First-principles data

- Sc2Se3 (Pnma), +3% biaxial strain in the (001) plane: SevenNet-0 (machine-learned potential) total energy per atom referenced to zero strain 9.436 meV per atom, half-trace of the in-plane stress tensor (compression negative) 2.239 GPa
- CsCl-type KH, (001)-plane biaxial strain: +2.4%: r2SCAN meta-GGA total energy per atom referenced to zero strain 3.563 meV per atom, half-trace of the in-plane stress tensor (compression negative) 1.183 GPa
- orthorhombic BaPbLu$_{4}$O$_{8}$ (Amm2), +3% biaxial strain in (001), no Poisson relaxation: r2SCAN meta-GGA total energy per atom referenced to zero strain 22.50 meV per atom, half-trace of the in-plane stress tensor (compression negative) 7.538 GPa
- scheelite-type LuVO4 (I41/a), +1% biaxial strain in the (110) plane, other dimensions held: PET-MAD-S 1.6 (machine-learned potential) total energy per atom referenced to zero strain 2.345 meV per atom, half-trace of the in-plane stress tensor (compression negative) 3.235 GPa
- tetragonal Cs$_{4}$TlI$_{4}$Cl (I4), ε = +1.6% along [100], all other strain components zero: DFT (PBEsol) total energy per atom referenced to zero strain 0.928 meV per atom, σ$_{uniaxial}$ (tensile > 0) 0.356 GPa
- kesterite Cu2ZnGeS4 (I-4), +1% biaxial strain in the (100) plane: r2SCAN+rVV10 total energy per atom referenced to zero strain 1.137 meV per atom, half-trace of the in-plane stress tensor (compression negative) 0.995 GPa
- BiSbAlS4Br (Cm), -2.4% biaxial strain in the (001) plane: r2SCAN+D3(BJ) total energy per atom referenced to zero strain 8.161 meV per atom, half-trace of the in-plane stress tensor (compression negative) -2.341 GPa
- trigonal SnSi$_{3}$ (P3m1), (0001)-plane biaxial strain: +0.75%: PET-OMAD-S (machine-learned potential) total energy per atom referenced to zero strain 1.195 meV per atom, half-trace of the in-plane stress tensor (compression negative) 1.096 GPa
- tetragonal BeGaAlSe$_{4}$ (I$\bar{4}$), (001)-plane biaxial strain: +1.6%: PET-OMAD-S (machine-learned potential) total energy per atom referenced to zero strain 2.324 meV per atom, half-trace of the in-plane stress tensor (compression negative) 1.039 GPa
- CdSe (R3m), -1% uniaxial strain along [1-100]: DFT (PBEsol) total energy per atom referenced to zero strain 0.375 meV per atom, σ$_{uniaxial}$ (tensile > 0) -0.420 GPa
- BaSrAgBi (F-43m), +4.5% biaxial strain in the (111) plane: r2SCAN meta-GGA total energy per atom referenced to zero strain 23.12 meV per atom, half-trace of the in-plane stress tensor (compression negative) 2.216 GPa
- monoclinic MgCd$_{2}$ZnSO$_{3}$ (Pm), +1.6% strain applied along the [010] axis: DFT (PBEsol) total energy per atom referenced to zero strain 0.970 meV per atom, σ$_{uniaxial}$ (tensile > 0) 1.255 GPa
- orthorhombic CoPdNi$_{4}$ (Cmmm), (001)-plane biaxial strain: +2.25%: EAM (force field) total energy per atom referenced to zero strain 5.417 meV per atom, half-trace of the in-plane stress tensor (compression negative) 3.021 GPa
- rhombohedral Ga$_{3}$AlBP$_{5}$ (R3m), -2.25% strain applied along the [11$\bar{2}$0] axis: r2SCAN meta-GGA total energy per atom referenced to zero strain 4.542 meV per atom, σ$_{uniaxial}$ (tensile > 0) -3.521 GPa
- cubic MgLaCu$_{2}$ (Fm$\bar{3}$m), +3.6% biaxial strain in (111), no Poisson relaxation: HSE12s (remark: doubtful) total energy per atom referenced to zero strain 16.82 meV per atom
- Cu₂ZnGeS₃Te (Cm), [001]–[010] shear strain: +1.5%: DFT-LDA total energy per atom referenced to zero strain 0.531 meV per atom, shear stress τ 0.579 GPa
- HgZnTe2 (P-4m2), -3% biaxial strain in the (001) plane: DFT (PBEsol) total energy per atom referenced to zero strain 9.561 meV per atom, half-trace of the in-plane stress tensor (compression negative) -1.657 GPa
- M'-LuTaO$_{4}$ (P2/c), (100)-plane biaxial strain: +2.4%: PET-OMat-S (machine-learned potential) total energy per atom referenced to zero strain 7.990 meV per atom, half-trace of the in-plane stress tensor (compression negative) 4.261 GPa
- tetragonal Ag$_{2}$ScInS$_{4}$ (I$\bar{4}$), +3.6% [001]/[100] shear strain: vdW-DF-C09 total energy per atom referenced to zero strain 0.906 meV per atom, shear stress τ 0.361 GPa
- monoclinic As$_{4}$Se$_{3}$Te$_{3}$ (Cm), (100)-plane biaxial strain: -1%: rVV10 total energy per atom referenced to zero strain 1.442 meV per atom, half-trace of the in-plane stress tensor (compression negative) -0.871 GPa
- Na2ThP2 (P-3m1), +4.5% uniaxial strain along [0001]: PET-OMat-S+D3(BJ) (machine-learned potential) total energy per atom referenced to zero strain 6.733 meV per atom, σ$_{uniaxial}$ (tensile > 0) 1.973 GPa
- tetragonal MgZn$_{2}$O$_{3}$ (I4/mmm), (001)-plane biaxial strain: -0.8%: rigid-ion Morse (force field) total energy per atom referenced to zero strain 1.308 meV per atom, half-trace of the in-plane stress tensor (compression negative) -2.896 GPa
- cubic Ba$_{4}$PoTe$_{3}$ (Pm$\bar{3}$m), (001)-plane biaxial strain: +0.8%: r2SCAN meta-GGA total energy per atom referenced to zero strain 1.356 meV per atom, half-trace of the in-plane stress tensor (compression negative) 0.592 GPa
- trigonal SnHgS$_{2}$ (P3m1), ε = +1.5% along [11$\bar{2}$0], all other strain components zero: r2SCAN meta-GGA (remark: doubtful: it relaxed to a cell whose proportions differ from the given one's by over 8%) total energy per atom referenced to zero strain 1.547 meV per atom, σ$_{uniaxial}$ (tensile > 0) 1.159 GPa
- monoclinic GeSi$_{3}$ (P2/m), -1.5% biaxial strain in (010), no Poisson relaxation: GFN1-xTB (tight binding) total energy per atom referenced to zero strain 6.484 meV per atom, half-trace of the in-plane stress tensor (compression negative) -3.180 GPa
- rhombohedral Pb$_{3}$CdSnS$_{5}$ (R3m), +1% strain applied along the [0001] axis: DFT (PBEsol) total energy per atom referenced to zero strain 0.429 meV per atom, σ$_{uniaxial}$ (tensile > 0) 0.578 GPa
- trigonal TeS$_{2}$ (P$\bar{3}$m1), (0001)-plane biaxial strain: -3%: rev-vdW-DF2 total energy per atom referenced to zero strain 15.87 meV per atom, half-trace of the in-plane stress tensor (compression negative) -3.622 GPa
- CaPdAl6 (P4/mmm), -1.6% biaxial strain in the (001) plane: vdW-DF-cx (remark: doubtful) total energy per atom referenced to zero strain 2.953 meV per atom
- half-Heusler LiZnP, (111)-plane biaxial strain: -1%: PBEsol+D3 total energy per atom referenced to zero strain 1.633 meV per atom, half-trace of the in-plane stress tensor (compression negative) -1.792 GPa
- rhombohedral Rb$_{3}$Al$_{2}$GaBi$_{3}$H$_{3}$ (R3), +2% strain applied along the [1$\bar{1}$00] axis: r2SCAN meta-GGA total energy per atom referenced to zero strain 1.647 meV per atom, σ$_{uniaxial}$ (tensile > 0) 0.934 GPa
- orthorhombic CN (Pnnm), (010)-plane biaxial strain: -4.5%: r2SCAN meta-GGA total energy per atom referenced to zero strain 87.34 meV per atom, half-trace of the in-plane stress tensor (compression negative) -53.39 GPa
- Ni6Ge2Si (P-62m), +2% biaxial strain in the (0001) plane, other dimensions held: PET-OMat-S (machine-learned potential) total energy per atom referenced to zero strain 11.26 meV per atom, half-trace of the in-plane stress tensor (compression negative) 7.426 GPa